First-principles data

H-transfer step from adsorbed CH3NC(CH3)O to the Rh(111) surface, CH3NC(CH3)O* → CH3C(O)NCH2* + H* by r2SCAN+rVV10//rev-vdW-DF2 (remark: the same calculation in rev-vdW-DF2 missed its lab check; the slab's lower magnetic state isn't used) -> activation barrier from the adsorbed reactant 0.59 eV
amorphous InGaZnO4 of low density (5.53 g/cm³), In atom (bonded to 5 O; 3.96 Å from the defect) at an O vacancy holding one H (charge +1; as H on metal; the missing O was bonded to 1 In and 2 Zn; nearest metals Zn at 1.5 Å, Zn at 1.6 Å, In at 2.5 Å, Ga at 2.9 Å and Zn at 3.4 Å) by HSE06 on r2SCAN geometries (remark: such values missed their lab check, which had only other elements; a learned potential made the glass) -> quadrupole coupling C_Q of ¹¹⁵In 210 MHz
gas-phase dissociative electron attachment e⁻ + GeMe(NH2)3 → Ge(NH2)3⁻ + CH3 by r2SCAN-D4//ωB97X-D3(BJ) (remark: not checked against measurements) -> thermochemical threshold energy at 0 K 1.62 eV
molybdenum at the Σ5 [001](210) symmetrical tilt grain boundary in fcc iridium, substituted for Ir, areal solute concentration 1.21 atoms/nm² by DFT (r2SCAN) -> shortest Mo-Ir distance 2.59 Å, Bader charge of the Mo solute 1.23 e, expansion normal to the boundary, relative to the clean one 0.00 Å
reaction Al(N(CH3)2)(hfac)* → Al(N(CH3)2)* + hfac* on Al-terminated θ-CuAl2(001), hfac: hexafluoroacetylacetonate by harmonic transition-state theory on rev-vdW-DF2 (remark: this method missed its lab check on barriers; the surface itself rearranges; the barrier may be too low, as DFT didn't follow the whole path; the barrier may be far too high, as the path may not begin at the reactant's lowest pose) -> log10 of the backward rate constant in s⁻¹ (300 °C, per site at unit coverages) 6.7
free-standing 1T-PtSe2 monolayer with La at the Pt site by rev-vdW-DF2 -> most stable charge with Fermi level in mid gap 0.00 e
gas-phase dissociation SnCl2(NMe2)⁺ → SnCl(NMe2)⁺ + Cl by ωB97M-V//ωB97X-D3(BJ) (remark: not checked against measurements; a structure keeps a stray imaginary mode) -> dissociation energy at 0 K 2.08 eV
the gas-phase ion-pair formation e⁻ + CHFClBr → CHClBr⁺ + F⁻ + e⁻ by CCSD(T)//ωB97X-D3(BJ) (remark: not checked against measurements) -> thermochemical threshold energy at 0 K 9.42 eV
gas-phase dissociative ionization e⁻ + HfCl3(OPh) → HfCl2(OPh) + Cl⁺ + 2 e⁻ by ωB97M-V//ωB97X-D3(BJ) (remark: not checked against measurements) -> thermochemical threshold energy at 0 K 18.28 eV
NbRh3 (P63/mmc, #194) by RPBE -> lattice constant a 5.5714 Å, lattice constant c 4.4607 Å
organosilicate glass (SiCOH) with two methyl groups to three Si (modelled as Si27C18O45H54), reaction Si-O + HF → Si-F + H-O of one molecule with one Si-O bond, at one 1.64 Å bond picked for a low product, with the attacked Si bonded to 3 O and 1 C, and the leaving O to 2 Si at an angle of 134° to the bond by r2SCAN on r2SCAN+rVV10 geometries (remark: not checked against measurements; the glass is a bond-switching model) -> energy of the molecule beside the bond before it reacts (relative to the free gas and the empty glass) -0.28 eV
the reaction CH2CHCHC* → CHCHCHC* + H* on Al-terminated Al3Ti(110) by rev-vdW-DF2 (remark: not checked against measurements) -> reaction energy (each species adsorbed separately) 0.08 eV
α-gallium nitride, Ti in an interstitial position (Ti_i), in the lowest-lying minimum on its diffusion path by DFT-PBEsol (remark: not checked against measurements) -> relaxation volume (charge +3, Fermi level at the valence band top) 17.0 Å³, relaxation volume (charge +3, Fermi level at the conduction band bottom) 33.8 Å³
θ-CuGa2, at the r2SCAN equilibrium geometry by LAK -> ballistic conductance per area (across the (001) plane) 0.563 ×10¹⁵ S/m², ballistic conductance per area (across the (100) plane) 0.757 ×10¹⁵ S/m², ballistic conductance per area (across the (110) plane) 0.787 ×10¹⁵ S/m², ballistic conductance per area (across the (101) plane) 0.724 ×10¹⁵ S/m², ballistic conductance per area (across the (111) plane) 0.775 ×10¹⁵ S/m²
silica (SiO2), primary O recoil, 180-atom α-quartz-type supercell at 0 K, 39.1 eV transferred to a primary knock-on atom with 2 bonded Si neighbors, impulse tilted approx. 3° from [11-20] and 22° from the direction toward one of them, O atom at forward distance 4.9 Å and perpendicular distance 0.3 Å, individual trajectory by PBEsol on r2SCAN geometries (remark: not checked against measurements) -> potential energy over the perfect crystal's (at the trajectory's highest frame) 25.69 eV
freestanding (011)-oriented Hf0.5Zr0.5O2 thin film 8 cation layers thick, cut from the ferroelectric orthorhombic Pca2_1 phase, c is the polar axis, cation planes alternate between Hf and Zr, per 1×2 cell of 75 Å²: 1 × F⁻ addition on the positive surface, 1 × O-to-F exchange on the negative surface by r2SCAN+rVV10 (remark: not checked against measurements; includes the effect of the field from its faces' net charge) -> excess energy per surface area (mean of both faces, relative to the crystal and free HF and H2O at 0 K) 1.548 J/m², energy relative to the bulk monoclinic (P21/c) phase and free HF and H2O at 0 K 491.3 meV per cation
Sr-doped monoclinic HfO2 (P21/c) with Sr on 3.12% of cation sites and charge-compensating vacancies on 1.56% of O sites, +1% biaxial strain relative to the polar phase's (001) plane, lowest-energy orientation for this phase, one Hf31SrO63 SQS cell by r2SCAN+rVV10 -> mean Born effective charge of Sr 2.67 e, mean Born effective charge of Hf 5.10 e, mean Born effective charge of O -2.55 e
(0001)-oriented α-Al2O3 with its surface hydroxylated to 15.3 bridging OH per nm², surface O atom (bonded to H and Al, and to Al of the adsorbate; donating 2 H bonds to O; 0.2 Å above the adsorbate-free surface's top heavy atom) beside the adsorbed product of the step (O)2AlMe* + H2O → (O)2Al(OH)* + CH4 (earlier: AlMe3 monomer binds at O-H and loses Me as CH4, then the grafted group loses Me as CH4 to another O-H), surface coverage 0.73 nm⁻² by r2SCAN ΔSCF on r2SCAN+rVV10 geometries (remark: its lab check passed, but had no case like this; the product may have lower forms) -> core-level O 1s binding energy (from the vacuum level of the adsorbate-free surface, calibrated to one measured line) 536.40 eV, core-level O 1s binding-energy shift (relative to the substrate's own line) 2.16 eV, initial-state part of the O 1s shift (relative to the substrate's own line) 1.43 eV, final-state (screening) part of the O 1s shift (relative to the substrate's own line) 0.73 eV
O vacancy with added H near the amorphous SiO2/amorphous InGaZnO4 interface, distance from interface 1 into the amorphous InGaZnO4: 0.8 Å by DFT (r2SCAN) (remark: one site in one model; a lower structure may be missing; the passivant doesn't stay bonded at the defect; includes a wider rearrangement of the stack; not checked against measurements) -> passivation reaction energy (negative if exothermic) exchanging atoms with H2 molecules (Fermi level at mid-gap of amorphous InGaZnO4) -1.79 eV
Pca2_1 Hf0.5Zr0.5O2:Sc with 6.25% Sc on the cation sublattice and 1.56% compensating plus 1.56% uncompensated V_O on the O sublattice, fully relaxed Hf15Zr15Sc2O62 supercell, one special quasi-random structure by DFT-PBEsol (remark: not checked against measurements) -> lattice constant a 5.235 Å, lattice constant b 5.033 Å, lattice constant c 5.058 Å
Li–As pair (neutral atoms, isolated), lowest state found, repulsive part of V(R), classical collision of moving As with stationary Li, lab-frame projectile energy by scalar-relativistic r2SCAN (remark: not checked against measurements) -> nuclear stopping cross section (at 1180 eV) 310 eV Å², nuclear stopping cross section (at 3539 eV) 479 eV Å², nuclear stopping cross section (at 11796 eV) 631 eV Å², nuclear stopping cross section (at 35387 eV) 715 eV Å²
Lu-doped wurtzite AlN with Lu on 33.3% of cation sites, (0001) monodomain film, in-plane biaxial strain +1%, a single quasi-random Al32Lu16N48 configuration by r2SCAN+rVV10 (remark: this method missed its lab check) -> piezoelectric constant d33,f of a clamped film (along its normal) 11.48 pm/V
layered hexagonal GaN alloyed with Sc (50% of the cation sublattice), flat layers imposed, fully relaxed Ga24Sc24N48 supercell, one special quasi-random structure by r2SCAN+rVV10 (remark: not checked against measurements) -> energy relative to the wurtzite phase 78.7 meV per formula unit
Na–P pair (neutral atoms, isolated), lowest state found, repulsive part of V(R), classical collision of moving P with stationary Na, lab-frame projectile energy by scalar-relativistic r2SCAN (remark: not checked against measurements) -> nuclear stopping cross section (at 235 eV) 275 eV Å², nuclear stopping cross section (at 704 eV) 462 eV Å², nuclear stopping cross section (at 2347 eV) 680 eV Å², nuclear stopping cross section (at 7042 eV) 805 eV Å²